Calculated properties

Within r²SCAN ΔSCF on r²SCAN+rVV10 geometries, a surface Ru atom (bonded to H and 9 Ru, and to N of the adsorbate; level with the adsorbate-free surface's top heavy atom) beside reacted Co(CO)3(NO) (turned into C3HCoNO4 (with H from the slab, on H and Ru)) on ruthenium (0001) bearing a complete H adlayer in the fcc positions (adsorbate coverage of 0.99 per nm²) (remark: its lab check passed, but had no case like this; other products may be lower) is found to have a core-level Ru 3d5/2 binding energy (from the Fermi level, calibrated to one measured line) of 279.99 eV, a core-level Ru 3d5/2 binding-energy shift (relative to the substrate's own line) of 0.00 eV, an initial-state part of the Ru 3d5/2 shift (relative to the substrate's own line) of 0.00 eV and a final-state (screening) part of the Ru 3d5/2 shift (relative to the substrate's own line) of 0.00 eV.